{"formula": "zinc-blende CdTe", "sg": "F-43m", "case": "Na on Cd's site next to interstitial H, charge 0, C3v symmetry", "xc": "PBEsol at r2SCAN's lattice", "H–Te bond length at the defect (64-site supercell, single k-point) [Å]": 1.683, "⟨d(Na–Te)⟩ (defect Na, 3 neighbors, 64-site cell, 1 k-point) [Å]": 2.993}